{"formula": "hexagonal Ag2AuNbO4", "sg": "P-6m2, no. 187", "xc": "MACE-MPA-0 (machine-learned potential)", "remark": "without LO-TO splitting", "highest phonon wavenumber at q = 0 (without LO–TO splitting) [cm⁻¹]": 720}
{"formula": "tetragonal WNbGe2Si2", "sg": "P4mm, no. 99", "xc": "GGA-PBE", "calculated E_gap [eV]": 0.00}